DFT results

## amorphous indium gallium oxide with an atomic In:Ga ratio of 1:1, In atom (bonded to 5 O; 3.51 Å from the defect) at an O vacancy holding one H (charge -1; as H on metal; the missing O was bonded to 2 In and 2 Ga; nearest metals Ga at 1.9 Å, In at 2.1 Å, In at 2.2 Å, Ga at 2.3 Å and Ga at 3.6 Å)
DFT-r2SCAN results
remark: not checked against measurements; a learned potential made the glass; metals trap two of the electrons, and in HSE06 such forms are almost never as stable as charge +1; without the cell's charged background, about 0.2 eV higher per unit of positive charge; with the core hole its sign may differ
initial-state In 1s core-level binding energy shift relative to the In average in the defect-free film: -0.42 eV
initial-state In 1s core-level binding energy shift relative to the same atom in the defect-free structure: -0.08 eV

## amorphous In₂O₃ (a-In₂O₃), In atom (bonded to 5 O; 2.82 Å from the defect) at an O vacancy with one H 3.3 Å away (charge -1; as H on metal; the missing O was bonded to 3 In; the metals nearest to the vacant site are In at 1.4 Å, In at 1.9 Å, In at 2.3 Å, In at 3.1 Å and In at 3.8 Å)
DFT-r2SCAN results
remark: not checked against measurements; a learned potential made the glass; metals trap two of the electrons, and in HSE06 such forms are almost never as stable as charge +1; without the cell's charged background, about 0.2 eV higher per unit of positive charge; with the core hole its sign may differ
initial-state In 1s core-level binding energy shift relative to the In average in the defect-free film: -0.36 eV
initial-state In 1s core-level binding energy shift relative to the same atom in the defect-free structure: -0.10 eV

## amorphous InGaZnO4 (cooled at 3 K/ps), In atom (bonded to 6 O; 3.58 Å from the defect) at interstitial H (charge +1; as a hydroxyl; nearest metals Ga at 2.3 Å, Ga at 2.6 Å, In at 2.8 Å, Zn at 2.9 Å and In at 3.0 Å)
DFT-r2SCAN results
remark: not checked against measurements; a learned potential made the glass; includes a lasting rearrangement of the glass; without the cell's charged background, about 0.2 eV higher per unit of positive charge; with the core hole its sign may differ
initial-state In 1s core-level binding energy shift relative to the In average in the defect-free film: -0.69 eV
initial-state In 1s core-level binding energy shift relative to the same atom in the defect-free structure: -0.24 eV

## amorphous indium zinc oxide with an atomic In:Zn ratio of 5:1, In atom (bonded to 6 O; 3.39 Å from the defect) at interstitial H (charge -1; as H on metal; nearest metals Zn at 1.7 Å, In at 1.9 Å, In at 2.3 Å, In at 3.1 Å and In at 3.4 Å)
DFT-r2SCAN results
remark: not checked against measurements; a learned potential made the glass; usually not the lowest form at this charge; without the cell's charged background, about 0.2 eV higher per unit of positive charge; with the core hole its sign may differ
initial-state In 1s core-level binding energy shift relative to the In average in the defect-free film: -0.20 eV
initial-state In 1s core-level binding energy shift relative to the same atom in the defect-free structure: 0.00 eV